Calculated properties

formula & symmetry & case & method & remark & result \\
\hline
O_i in a-In-Ga-Zn-O (In:Ga:Zn = 2:1:1) & - & at a site where it rests at charge 0 as a peroxide ion, with O bonded to In at 2.25 Å, In at 2.30 Å, In at 2.63 Å, and O bonded to In at 2.18 Å, In at 2.29 Å, In at 2.30 Å & DFT-HSE06 & a learned potential made the glass; not checked against measurements, and a related check on crystals missed; a single hole may be bound too weakly; one site in one model; includes a lasting rearrangement of the glass & correlation energy U including structural relaxation -1.16 eV \\
clean (0001) surface of ruthenium & - & C atom (bonded to 3 H and Si; C-Si 1.89 Å) of intact adsorbed SiHMe3, θ = 0.99 nm⁻² & PBEsol ΔSCF on r²SCAN+rVV10 geometries & its lab check passed, but had no case like this; at best metastable, as a reacted form is lower & E$_B$(C 1s) (E$_F$ = 0, calibrated to one experimental line) 283.44 eV \\
In-Ga-O in the amorphous phase (In:Ga at. ratio 1:5) & - & Ga atom (neighbours O at 1.88, 1.93, 1.93, 1.97 and 2.10 Å; nearest metal In at 3.11 Å; 7.08 Å from the defect) at an O vacancy holding one H (charge 0; as H on metal; the missing O was bonded to 3 Ga; nearest metals Ga at 1.8 Å, Ga at 1.8 Å, Ga at 2.4 Å, Ga at 3.4 Å and Ga at 3.5 Å) & LAK on r²SCAN geometries & a learned potential made the glass; this form is never the stable one in HSE06 & s contribution to the local spin moment in the PAW sphere 0.001 electrons; p-electron spin moment of the atom within its PAW sphere 0.001 electrons; d-projected spin population within the atomic PAW sphere 0.001 electrons \\
α-quartz silicon(IV) oxide & #154 & phosphorus-for-silicon substitution adjacent to a phosphorus-for-silicon substitution, charge +1, spin 1/2, about C1 symmetry, nucleus: Si with 4 O at 1.60 to 1.64 Å, 3.01 Å from the atom with the most spin & DFT-HSE06 & this charge is never the stable one; the isotropic part lacks core polarization & ²⁹Si HFC A$_{xx}$ (principal value of smallest magnitude) 0.98 MHz; ²⁹Si hyperfine parameter A$_2$ (principal values ordered by magnitude) 3.15 MHz; ²⁹Si principal hyperfine coupling constant of largest magnitude 3.77 MHz \\
vapor-phase conversion of TaF$_5$ to Ta(CH$_3$CH(CH$_3$)O)F$_4$ by protonolysis with CH$_3$CH(CH$_3$)OH (byproduct HF) & - & - & PBE0-D3(BJ)//ωB97X-D3(BJ) & the same calculation in ωB97M-V missed its lab check on activation energies; the saddle lies below the separated products & activation enthalpy at 298 K relative to the separated reactants on the singlet surface -16.7 kJ mol⁻¹ \\
reactant complex of the gas-phase oxidative addition Ru(Me-amd)2(CO) + HCl → RuH(Me-amd)2Cl(CO) & - & singlet; Me-amd: N,N'-dimethylacetamidinate & ωB97X-D3(BJ) & - & d(Cl–H) for the bond broken by the reaction 1.28 Å; MBO of the Cl–H bond that breaks in the reaction 0.95; Ru–Cl separation for the bond created by the reaction 2.49 Å; Mayer bond order (MBO) of the Ru–Cl bond created during the reaction 0.42; Ru–H separation for the bond created by the reaction 3.08 Å; Mayer bond order (MBO) of the Ru–H bond created during the reaction 0.00 \\
first-order saddle point on the gas-phase protolysis pathway from AlCl₃ + HCOOH to Al(HCOO)Cl₂ + HCl & - & singlet-state reaction & ωB97X-D3(BJ) & - & modulus of the imaginary frequency ω‡ 149 cm^-1; Hirshfeld partial charge summed over the first reactant's atoms 0.06 e \\
gaseous PtO3⁻ & - & doublet, anion of: platinum trioxide & ωB97X-D3(BJ) & - & E$_{ZPE}$ 0.191 eV \\
initially bare monoclinic HfO2(-111), after adsorbing 10.7 HF per nm² & - & removal of one surface atom as HfF4(g), 1.31 nm² cell & HSE06//r²SCAN+rVV10 & not checked against measurements; a rebuilt layer, which a real surface needn't reach; an upper bound & removal energy of the most easily removed site found, with surface species providing any ligands 2.27 eV \\
amorphous oxide with a metal composition of In:Ga:Zn = 4:2:3 & - & H atom (neighbours In at 1.82 Å (which has 5 O), In at 2.03 Å (5 O), Ga at 2.15 Å (4 O); nearest O at 2.24 and 2.32 Å) at interstitial H (charge -1; as H on metal; nearest metals In at 1.8 Å, In at 2.0 Å, Ga at 2.1 Å, In at 2.6 Å and In at 3.5 Å) & DFT-r2SCAN & such values missed their lab check, which had only other elements; a learned potential made the glass; usually not the lowest form at this charge & NQCC C_Q for ²H 0.042 MHz; electric-field-gradient (EFG) asymmetry η 0.62 \\
Al$_{0.25}$Ga$_{0.75}$As grown pseudomorphically on GaAs(001) & - & model's 48 As atoms bonded to four Ga in the GaAs in a stack & PBEsol on HSE06 geometries & atoms' shifts narrowly missed their lab check; one small model of the interface; the alloy is an ordered stand-in & average initial-state binding-energy shift ΔE$_B$ of the As 3d level from its mean in the interior of the GaAs 0.00 eV; initial-state As 3d XPS shift (minimum, referenced to the average peak position inside the GaAs) 0.00 eV; max ΔBE(As 3d), initial state only, vs. the mean line inside the GaAs 0.00 eV \\
clean (110) surface of molybdenum & - & C atom (in C5MoO5; bonded to O and Mo; one of 2 alike) of the adsorbed product of the step Mo(CO)6 → Mo(CO)5* + CO*, θ = 0.89 nm⁻² & r²SCAN ΔSCF on r²SCAN+rVV10 geometries & not checked against measurements; the product may have lower forms & C 1s core-level shift (work function of the adsorbate-free surface added) with respect to C bound to O and Mo in gaseous molybdenum hexacarbonyl -2.99 eV; initial-state part of the C 1s shift (relative to C bonded to O and Mo in gaseous hexacarbonylmolybdenum, after adding the adsorbate-free surface's work function) -0.29 eV; final-state (screening) part of the C 1s shift (relative to C bonded to O and Mo in gaseous hexacarbonylmolybdenum, after adding the adsorbate-free surface's work function) -2.70 eV \\